1. Sn5W8O22 (P63/m): HSE06 with spin-orbit coupling where it matters, at 300 K HSE06 electron DOS mass 7.40 m₀
2. ordered Hg0.5Zn0.5S (P-4m2), temperature: 300, mass of: Hg, mass: 65.4: Boltzmann equation in r2SCAN+rVV10, with Hg's mass set to 65.4 orientation-averaged phonon thermal conductivity at 300 K from the Boltzmann transport equation using r²SCAN and a modified mass for one element 2.75 W/(m K), largest eigenvalue of κ_lat (r2SCAN, phonon BTE, T = 300 K, one element's mass altered) 3.06 W/(m K), r2SCAN BTE phonon thermal conductivity κph in the direction of poorest heat conduction at 300 K, with one element assigned a different mass 2.14 W/(m K), κL,max/κL,min at 300 K (r²SCAN, BTE, mass of one element modified) 1.43, mean phonon thermal conductivity of the isotopically pure crystal at 300 K from the Boltzmann transport equation in r2SCAN, with the mass of one element altered 2.78 W/(m K), mean phonon Γ/ω at 300 K (r2SCAN BTE, atomic mass of one species altered) 4.08 %
3. SrNdAlO4 (I4mm): r²SCAN (remark: 4f moments left out) magnetic moment per atom 0.00 Bohr magnetons per atom
4. CaCe2N3 (P63/mmc): r²SCAN bulk elastic modulus 121 GPa
5. Ga2Se5 (I4/m): r²SCAN shear modulus 24 GPa, tensile modulus 54 GPa
6. AlBN2 (Pmc21): Boltzmann equation in the hybrid HSE06 wave-like tunneling fraction of κL at 300 K from the Boltzmann transport equation with HSE06 0.29 %, anisotropy factor κ_lat(max)/κ_lat(min) at T = 300 K from the BTE with the HSE06 hybrid functional 1.06, LTC in the most thermally resistive direction at 300 K from the phonon Boltzmann equation at the HSE06 level 75.80 W/(m K), mean frequency-normalised phonon linewidth at 300 K from HSE06 Boltzmann transport 0.56 %, directionally averaged HSE06 κL at 300 K 78.5 W/(m K)
7. AgPd3S4 (P42/m): Boltzmann equation in r2SCAN+rVV10 fraction of the phonon thermal conductivity carried by interband tunneling at 300 K (r2SCAN BTE) 1.52 %, average relative linewidth ⟨Γ/ω⟩ at 300 K from the r2SCAN phonon Boltzmann equation 0.60 %
8. TiNb2C3 (C2/m): r²SCAN crystal density 6.85 g/cm3, signed distance to the hull of all other phases (positive above) -2 meV/atom, cohesive energy per atom 7.51 eV per atom, density of states at the Fermi level 0.31 per eV per atom